Simulation summary

According to r²SCAN+rVV10, Cmc21 WP2(111) on P63/mcm Y5Ge3(0001) has a work of separation of 2.95 J/m², a shortest distance across of 2.42 Å and a contact potential of 2.27 eV.
According to r²SCAN with HSE06 band edges, Zr3La on amorphous HfO2 (remark: a learned potential made the glass; doubtful) has a hole barrier of 4.595 eV.
At the r²SCAN+rVV10 level, the interface between Ir(001) and B-terminated W2B(001) (CuAl2 structure) shows a spacing of 1.42 Å.
At the r2SCAN level, amorphous Er0.5Si0.5O1.27N0.32 on monolayer MoS2 (remark: a learned potential made the glass; this method failed its lab check) shows an insulator density of 5.832 g/cm³ and an insulator's optical permittivity of 3.307.
At the r²SCAN+rVV10 level, Rh(111) on MoO2(−101) (tugarinovite structure) shows a spacing of 1.65 Å.
According to r²SCAN+rVV10, Pa(110) on a Cu2HgSiTe4(103) substrate (remark: this method failed a lab check: work of separation) has a work of separation of 1.51 J/m².
At the r²SCAN+rVV10 level, CuBr(110) on an AlGaN2(100) [wurtzite (11-20)] substrate shows a work of separation of 0.88 J/m², a shortest distance across of 1.92 Å and an interface dipole of -0.06 eV.
At the HSE06+SOC level, the Ge/Zn0.8125Cd0.0625Mg0.125Se interface (substrate: Ge(110)) shows a hole barrier from the first layer into the second of 1.596 eV, a calculated first layer's gap of 0.716 eV and a calculated second layer's gap of 2.341 eV.
According to r²SCAN+rVV10 with HSE06 band edges, Ba2ZrO4(110) on top of SrZnO2(001) has a valence offset (film less substrate) of -0.45 eV and a conduction offset (film less substrate) of 0.31 eV.
At the r²SCAN+rVV10 with HSE06 band edges level, Gd2O3(110) on top of Sb2TeSe2(0001) (remark: 4f levels left out) shows a valence offset (film less substrate) of -1.18 eV and a conduction offset (film less substrate) of 3.71 eV.
At the r²SCAN+rVV10 level, rhombohedral Ga2O3(0001) on a Pd(111) substrate (remark: this method missed its lab check) shows a static permittivity of the film along the normal of 17.8.
According to r²SCAN+rVV10, the interface between Pt(001) and ZnAl2O4(001) (spinel structure) (remark: this method failed a lab check: a work of adhesion's change between two substrates) has a work of separation of 1.42 J/m², a work of adhesion (at most twice the metal's surface energy) of 1.42 J/m² and a contact angle of 116 degrees.
At the r²SCAN+rVV10 level, PdHg(111) on a Mo5Si3(100) substrate shows a work of separation of 3.37 J/m², a shortest distance across of 2.35 Å and a contact potential of 0.20 eV.
At the r²SCAN+rVV10 level, Pd2Si(10-10) on a SrZn2As2(0001) substrate (remark: this method failed a lab check: work of separation) shows a work of separation of 1.56 J/m².
According to r2SCAN, the interface between Nb4N5 and Ge(110) has an interface energy of 1.70 J/m².
At the HSE06+SOC level, Al0.8125Ga0.1875P0.6875Sb0.3125/Zn0.5625Cd0.4375S on Ge(110) shows a hole barrier from the first layer into the second of 1.488 eV, a calculated first layer's gap of 1.448 eV and a calculated second layer's gap of 2.558 eV.